According to MS-B86bl, the (11$\bar{2}$0) face of InAl$_{2}$PSb$_{2}$ in P3m1 (6.4 Å film) has an ionization potential (IP) of 5.00 eV.

At the r2SCAN+rVV10 level, the (110) face of LaAuCuGa$_{2}$ in P4/nmm (4.3 Å film) shows a γ$_{surf}$ of 1.35 J/m².

At the r2SCAN level, a neutral arsenic-site vacancy (V$_{As}$) in CsNa$_{2}$As in Pmmn (32-atom cell, from the pure elements) shows a formation energy E$_{f}$ of 3.19 eV.

At the PBEsol level, a neutral P vacancy (next to 1 Nb, 4 P and 4 Ta) in TaNbSi2P2 in P4mm (24-atom cell) shows an average DOS within approximately ±0.4 eV of the Fermi level of 0.263 states/eV per atom.

According to PET-OMat-S+D3(BJ) (machine-learned potential), a neutral Ca vacancy in Ca2NI in P63/mmc (32-atom cell, from the pure elements) has a formation energy E$_{f}$ of 5.00 eV.

According to MACE-MPA-0 (machine-learned potential), calcium incorporated on the yttrium sublattice (Ca$_{Y}$) in AlB2-type yttrium diboride (1 in 8) has a ΔE$_{sub}$ of 1.41 eV.

At the HSE06 level, germanium incorporated on the indium sublattice (Ge$_{In}$) (site 1 of 3) in In$_{3}$BAs$_{2}$Sb$_{2}$ in P1 (1 in 12) shows a computed HOMO-LUMO gap of 0.000 eV.

At the r2SCAN level, La$_{3}$FeAl$_{3}$Si$_{2}$ in P$\bar{6}$2m shows an average volume per atom of 21.7 Å³ per atom.

According to r2SCAN, Ti3AuN in No. 221 has an a-axis lattice constant of 4.116 angstrom.

According to r2SCAN+rVV10, chromium incorporated on the manganese sublattice (Cr$_{Mn}$) in V$_{3}$MnGa$_{2}$C$_{2}$ in P3m1 (1 in 4) (remark: doubtful) has a total spin magnetic moment of the cell of 11.69 μ_B.

According to PBEsol, CsVN2 in I41/amd has an average volume per atom of 17.7 Å³ per atom.

At the HSEsol level, the (100) surface of ThCuPO in P4/nmm (3.9 Å film) shows a computed lowest direct band-gap energy E$_{dir}$ of 0.501 eV.

At the rVV10 level, a sheet of GeI2 in R-3m (1 layer) shows a directionally averaged hole effective mass (harmonic mean) of 0.886 m0.

According to PBEsol, Sc$_{7}$TaAg$_{4}$Zn$_{4}$ in I4/mmm (middle pair) has an average DOS within approximately ±0.4 eV of the Fermi level of 0.877 states/eV per atom and a pair interaction energy E$_{int}$ (negative values indicate attraction) of -0.189 eV.

At the LDA level, the (101) face of MgHf$_{2}$Ir$_{3}$ in P4/mmm (9.0 Å film) shows a workfunction of 4.04 eV.

According to HISS, the (11$\bar{2}$0) face of Sc$_{2}$InS in R$\bar{3}$m (3.5 Å film) has an average DOS within approximately ±0.2 eV of the Fermi level of 0.544 states/eV per atom.

At the LDA level, the (11-20) surface of Co2AuCu3Sn6 in P312 (7.0 Å film) shows an average DOS within approximately ±0.2 eV of the Fermi level of 0.518 states/eV per atom.

At the LDA level, the (11$\bar{2}$0) face of RuAgCu$_{2}$ in P3m1 (8.0 Å film) shows an average DOS within approximately ±0.2 eV of the Fermi level of 0.798 states/eV per atom.

According to r2SCAN, the (001) surface of YScO3 in Pnma (5.4 Å film) has a computed E$_{gap}$ of 3.84 eV. Experimentally, YScO3 (amorphous) has a band gap of 6.0 eV (film).

At the OFR2 level, W substituting for Mo in Mo2Ru3Ni in P-6m2 (12.5% W) shows an average DOS within approximately ±0.4 eV of the Fermi level of 1.114 states/eV per atom, a spin polarization around the Fermi energy of -8.14 % and a largest single-site spin moment (m$_{max}$) of 0.370 μ_B.

At the PBEsol level, fluorine incorporated on the nitrogen sublattice (F$_{N}$) (site 2 of 2) in Ta$_{5}$CN$_{4}$ in P$\bar{6}$m2 (1 in 16) shows an average DOS within approximately ±0.4 eV of the Fermi level of 0.240 states/eV per atom.

According to PBEsol, the (11$\bar{2}$0) face of ScCuSe$_{2}$ in P3m1 (3.9 Å film) has an ionization potential (IP) of 5.23 eV.

According to r2SCAN, magnesium incorporated on the titanium sublattice (Mg$_{Ti}$) in Ti$_{2}$GaC MAX phase (1 in 16) has a ΔE$_{sub}$ of 2.40 eV.

According to LDA, NbMnRuIr in F-43m (remark: doubtful: it includes the strain energy of another functional's geometry) has a formation energy per atom of -0.08 eV/atom.

According to r2SCAN, yttrium incorporated on the lanthanum sublattice (Y$_{La}$) in LaNi$_{2}$O$_{4}$ in C2/c (1 in 4) has a ΔE$_{sub}$ of -0.51 eV.

At the MACE-MPA-0 (machine-learned potential) level, CoAg3Ti3Al in C222 (remark: doubtful: it relaxed to a cell whose proportions differ from the given one's by over 8%) shows an average volume per atom of 16.1 Å³ per atom.

According to HSE12s, a (010) slab of Cu$_{3}$GeO$_{4}$ (about 11 Å thick (on the ordered crystal's own axes), with S for the outermost O) has a computed E$_{gap}$ of 0.00 eV.

According to PET-OMAD-S (machine-learned potential), BaZrP2 in R-3m has an average volume per atom of 24.1 Å³ per atom.

According to HSE06, a (001) film of LiYbO2 (about 7 Å thick) (remark: 4f levels left out) has an ionization potential (IP) of 5.08 eV.

At the rVV10 level, the (100) face of Ba$_{2}$Cu$_{2}$O$_{3}$ in C2/m (12.9 Å film) shows an ionization potential (IP) of 3.52 eV.

At the HSE06 level, a (101) slab of CrAl$_{4}$ (about 12 Å thick ({215} on the underlying tetragonal axes), with Au for the outermost Al) (remark: doubtful) shows a workfunction of 4.48 eV.

According to PBEsol, a neutral O vacancy in PbPoMnO6 in P312 (27-atom cell) has a total spin magnetic moment of the cell of 6.999 μ_B and a largest single-site spin moment (m$_{max}$) of 2.554 μ_B.